First-principles data

SrMnCO2 (No. 47) was studied in DFT (PBE), where its net magnetization equals 0.00 μB per atom.
Within rev-vdW-DF2, LaGa2 (No. 191) is found to have a lowest optical phonon frequency at Γ (imaginary shown as negative) of -54.85 cm^-1.
Within GFN1-xTB (tight binding), In5GaN6 (No. 25) is found to have a G_VRH of 33.67 GPa, a modulus of elasticity (Hill average) of 88.57 GPa, a Poisson's ratio ν_H in the Hill approximation of 0.315, a Vickers hardness (empirical model) of 5.084 GPa, an isotropic aggregate V_P of 4.520 km s⁻¹ and an aggregate shear-wave velocity V_S of 2.348 km s⁻¹.
Within DFT (PBEsol), VCo2PtSi2 (No. 11) is found to have a computed energy band gap of 0.00 eV.
Sn5S3Se7 (No. 156) ((0001) biaxial strain, ε = -3%) was studied in HSE06@PBE, where its computed E_g^dir equals 1.567 eV.
Within DFT (PBEsol), CsAgO (No. 139) is found to have a computed energy band gap of 1.42 eV.
Within PBE0, Cs3YBr6 (No. 225) (at a pressure of 3 GPa) is found to have a computed E_g^dir of 6.258 eV.
ScY6Li (No. 187) was studied in PET-MAD-S 1.6 (machine-learned potential), where its average volume per atom equals 30.5 Å³/atom.